DFT results

We ran PBEsol on N at an interstitial site in gallium(III) arsenide (ground-state configuration along the migration path) (remark: the same calculation in r2SCAN missed its lab check) and found that its min eig(Pij), elastic dipole tensor, q = -1, EF − E_VBM = 0 (positive for expansion) is -1.4 eV, its intermediate principal component of the defect elastic dipole in charge state -1, Fermi energy at the valence-band maximum, positive for a defect that expands the host is 3.7 eV and its P1 in the -1 charge state for EF = Ev (elastic dipole principal values ordered P1 ≥ P2 ≥ P3, positive for dilatation of the crystal) is 10.6 eV.